Simulation summary

We ran WC on rhombohedral BaPtZn2 (R-3m) and found that its DOS near E_F (about ±0.2 eV) is 0.561 states/eV per atom and its mean Fermi speed is 4.968 10⁵ m/s.

We ran PBEsol on tetragonal TaNb7Mo4 (I4/mmm) and found that its E_form is -0.1 eV/atom.

When rhombohedral CsRb2Na3P2 (R-3m) is calculated with r2SCAN, the lowest optical phonon frequency at Γ (imaginary shown as negative) is -30.95 cm-1.

We ran OFR2 on orthorhombic Ta2Al3Si (Fmmm) and found that its DOS near E_F (about ±0.2 eV) is 0.304 states/eV per atom.

We ran HSE06 on trigonal TiWP2 (P-3m1) and found that its E_form is -0.8 eV/atom.

When tetragonal Ta2Hf5 (I4/mmm) is calculated with LAK (remark: doubtful: it includes the strain energy of another functional's geometry), the E_form is 0.2 eV/atom.

We ran PBEsol on hexagonal La3CuSnSe7 (P6_3) ((0001) biaxial strain, ε = -2.4%) (remark: without LO-TO splitting) and found that its maximum zone-center phonon frequency (no LO-TO splitting) is 249 cm-1.

We ran evGW@r²SCAN on BaMg2Bi2O8 (R-3) and found that its calculated lowest direct bandgap is 3.326 eV.

When cubic ZrMnCoGe (F-43m) ((001) biaxial strain, ε = +3%) is calculated with HSE06, the atomic volume is 14 Å³ per atom.

We ran revTPSS on AgSc2AsSe2 (I-4m2) (+1% uniaxial strain along [100]) and found that its calculated electronic band gap is 1.0 eV.

We ran WC on Cs2SrCdCl6 (Fm-3m) (-0.8% biaxial strain in the (110) plane) and found that its calculated lowest direct bandgap is 4.060 eV.

When Ca2AuPd (P4/mmm) is calculated with PET-OMAD-S (machine-learned potential) (remark: without LO-TO splitting), the maximum zone-center phonon frequency (no LO-TO splitting) is 206 cm-1.